Calculated properties

Q: What does one-shot HSE06 on r2SCAN+rVV10 orbitals and geometries give for a free-standing (101) film of 8 cation layers cut from polar orthorhombic (Pca21) Hf0.5Zr0.5O2 (polar axis c, Hf and Zr in alternate planes, at -1.5% biaxial strain, with 1 × (OH⁻ added on the positive face and H⁺ added on the negative face) per 36 Å² cell) (remark: not checked against measurements; the bare film is only metastable; sensitive to the arrangement of H)?
A: The change in ionisation energy from the bare film (from the bulk band edge, mean of both faces) is -0.42 eV.

Task: estimate the r2SCAN+rVV10 result for a freestanding (101)-oriented ZrO2 thin film 8 cation layers thick, cut from the ferroelectric orthorhombic Pca2_1 phase (peroxide-type oxygen adsorption on both sides, 1 O per side per 37 Å² cell, polar c-axis) (remark: not checked against measurements; the bare film is only metastable; it may have no barrier to the lower form; only metastable).
Answer: change in ionisation energy from the bare film (from the bulk band edge, mean of both faces) 0.48 eV

Q: What does r2SCAN+rVV10 give for a free-standing (110) film of 6 cation layers cut from tetragonal (P42/nmc) HfO2 (indexed on a 3.6 × 3.6 × 5.2 Å cell, with 2 NH3 taken up on each face per 26 Å² cell) (remark: not checked against measurements; it may have no barrier to the lower form; the bare film was held to its symmetry; sensitive to the arrangement of H; only metastable)?
A: The change in ionisation energy from the bare film (from the bulk band edge, mean of both faces) is -2.77 eV.